DFT results

With DFT (r2SCAN), we obtain for monoclinic Pd7In5 (C2/m) an enthalpy of formation of -0.5 eV/atom.